Simulation summary

[r2SCAN] orthorhombic Cu2MnSe4 in #74: states at the Fermi level per eV per atom of its element (Cu 3d) = 0.35, states at the Fermi level per eV per atom of its element (Mn 3d) = 0.28, states at the Fermi level per eV per atom of its element (Se 4p) = 0.55
[r2SCAN] orthorhombic Ba2NiCoN2 in #47: states at the Fermi level per eV per atom of its element (Ba 5d) = 0.14, states at the Fermi level per eV per atom of its element (Ni 3d) = 0.64, states at the Fermi level per eV per atom of its element (Co 3d) = 0.21, states at the Fermi level per eV per atom of its element (N 2p) = 0.21
[r2SCAN] rhombohedral Ba6RhAgAu2 in #146: states at the Fermi level per eV per atom of its element (Ba 5d) = 0.57, states at the Fermi level per eV per atom of its element (Rh 4d) = 0.12, states at the Fermi level per eV per atom of its element (Ag 4d) = 0.013, states at the Fermi level per eV per atom of its element (Au 5d) = 0.017
[r2SCAN] tetragonal Sr2Zn3InAl4 in #115: states at the Fermi level per eV per atom of its element (Sr 4d) = 0.38, states at the Fermi level per eV per atom of its element (Zn 3d) = 0.012, states at the Fermi level per eV per atom of its element (In 5s) = 0.032, states at the Fermi level per eV per atom of its element (In 5p) = 0.20, states at the Fermi level per eV per atom of its element (Al 3p) = 0.40
[r2SCAN] orthorhombic BaMgSn2 in #62: states at the Fermi level per eV per atom of its element (Ba 5d) = 0.18, states at the Fermi level per eV per atom of its element (Sn 5s) = 0.042, states at the Fermi level per eV per atom of its element (Sn 5p) = 0.17
[r²SCAN+rVV10] Ni2AsTe2 in P63/mmc: states at the Fermi level per eV per atom of its element (Ni 3d) = 0.58, states at the Fermi level per eV per atom of its element (As 4s) = 0.061, states at the Fermi level per eV per atom of its element (As 4p) = 0.22, states at the Fermi level per eV per atom of its element (Te 5s) = 0.012, states at the Fermi level per eV per atom of its element (Te 5p) = 0.65
[r2SCAN] rhombohedral Rb4IO6 in #167: states at the Fermi level per eV per atom of its element (I 5p) = 0.00, states at the Fermi level per eV per atom of its element (O 2p) = 1.06
[r2SCAN] tetragonal MnAg3Au12 in #123: states at the Fermi level per eV per atom of its element (Mn 3d) = 0.27, states at the Fermi level per eV per atom of its element (Ag 4d) = 0.032, states at the Fermi level per eV per atom of its element (Au 5d) = 0.090
[r2SCAN] cubic ScPtZnAl in #216: states at the Fermi level per eV per atom of its element (Sc 3d) = 0.72, states at the Fermi level per eV per atom of its element (Pt 5d) = 0.23, states at the Fermi level per eV per atom of its element (Zn 3d) = 0.016, states at the Fermi level per eV per atom of its element (Al 3p) = 0.35
[r2SCAN] Y2NiSi in P21/m: states at the Fermi level per eV per atom of its element (Y 4d) = 0.36, states at the Fermi level per eV per atom of its element (Ni 3d) = 0.21, states at the Fermi level per eV per atom of its element (Si 3p) = 0.25
[r2SCAN] tetragonal CaNb2Al4 in #139: states at the Fermi level per eV per atom of its element (Ca 3d) = 0.61, states at the Fermi level per eV per atom of its element (Nb 4d) = 1.34, states at the Fermi level per eV per atom of its element (Al 3p) = 0.37
[r2SCAN] monoclinic PtAu3 in #12: states at the Fermi level per eV per atom of its element (Pt 5d) = 0.51, states at the Fermi level per eV per atom of its element (Au 5d) = 0.12
[r2SCAN] rhombohedral Ca3RhZn8 in #160: states at the Fermi level per eV per atom of its element (Ca 3d) = 0.58, states at the Fermi level per eV per atom of its element (Rh 4d) = 0.66, states at the Fermi level per eV per atom of its element (Zn 3d) = 0.008
[r2SCAN] tetragonal Ni2RhIr in #119: states at the Fermi level per eV per atom of its element (Ni 3d) = 1.09, states at the Fermi level per eV per atom of its element (Rh 4d) = 1.00, states at the Fermi level per eV per atom of its element (Ir 5d) = 1.14
[r2SCAN] tetragonal CoRuAl2 in #123: states at the Fermi level per eV per atom of its element (Co 3d) = 0.52, states at the Fermi level per eV per atom of its element (Ru 4d) = 0.99, states at the Fermi level per eV per atom of its element (Al 3p) = 0.14
[r2SCAN] Ba8Au3In2 in Cmmm: states at the Fermi level per eV per atom of its element (Ba 5d) = 0.95, states at the Fermi level per eV per atom of its element (Au 5d) = 0.036, states at the Fermi level per eV per atom of its element (In 5s) = 0.020, states at the Fermi level per eV per atom of its element (In 5p) = 1.01
[r2SCAN] cubic ErH3: states at the Fermi level per eV per atom of its element (Er 5d) = 0.23, states at the Fermi level per eV per atom of its element (H 1s) = 0.007
[r2SCAN] tetragonal La2PtO4 in #139: states at the Fermi level per eV per atom of its element (La 5d) = 0.020, states at the Fermi level per eV per atom of its element (La 4f) = 0.005, states at the Fermi level per eV per atom of its element (Pt 5d) = 0.82, states at the Fermi level per eV per atom of its element (O 2p) = 0.14
[r2SCAN] SrLa2Ge6 in P6/mmm: states at the Fermi level per eV per atom of its element (Sr 4d) = 0.30, states at the Fermi level per eV per atom of its element (La 5d) = 0.56, states at the Fermi level per eV per atom of its element (La 4f) = 0.17, states at the Fermi level per eV per atom of its element (Ge 4s) = 0.12, states at the Fermi level per eV per atom of its element (Ge 4p) = 0.33
[r2SCAN] monoclinic Ca6CuAu3 in #11: states at the Fermi level per eV per atom of its element (Ca 3d) = 0.56, states at the Fermi level per eV per atom of its element (Cu 3d) = 0.062, states at the Fermi level per eV per atom of its element (Au 5d) = 0.037
[r2SCAN] monoclinic Ti2W3Si4 in #14: states at the Fermi level per eV per atom of its element (Ti 3d) = 1.07, states at the Fermi level per eV per atom of its element (W 5d) = 0.78, states at the Fermi level per eV per atom of its element (Si 3p) = 0.097
[r2SCAN] EuZrSe3 in Pnma: states at the Fermi level per eV per atom of its element (Eu 5d) = 0.019, states at the Fermi level per eV per atom of its element (Eu 4f) = 2.01, states at the Fermi level per eV per atom of its element (Zr 4d) = 0.055, states at the Fermi level per eV per atom of its element (Se 4p) = 0.017
[r2SCAN] Ba2PdZn4Si3 in P-4m2: states at the Fermi level per eV per atom of its element (Ba 5d) = 0.26, states at the Fermi level per eV per atom of its element (Pd 4d) = 0.17, states at the Fermi level per eV per atom of its element (Zn 3d) = 0.012, states at the Fermi level per eV per atom of its element (Si 3p) = 0.38
[r2SCAN] tetragonal TaNb4Zn in #123: states at the Fermi level per eV per atom of its element (Ta 5d) = 0.72, states at the Fermi level per eV per atom of its element (Nb 4d) = 0.98, states at the Fermi level per eV per atom of its element (Zn 3d) = 0.028